TM run on Fr3OI (P63/mmc, no. 194) (remark: doubtful: it includes the strain energy of another functional's geometry) finished: formation energy = -1.37 eV per atom
DFT (r2SCAN) run on alpha-Ta5Si3 (I4/mcm), Fe substituting for Ta (site 3 of 3), 10% Fe finished: lattice constant a = 6.514 Å, lattice constant c = 11.76 Å, mean distance from the doped site to its 11 nearest neighbours = 2.834 Å, change in volume per atom = -1.290 %
hybrid DFT (HSE06) run on half-Heusler TiNiGe finished: computed smallest direct gap = 1.855 eV
hybrid DFT (HSE06) run on TaNb4VN6 (R3, no. 146), substitutional Ti impurity at the vanadium site (Ti_V), 1 in 4 finished: density of states within about 0.4 eV of the Fermi level = 0.181 states/eV per atom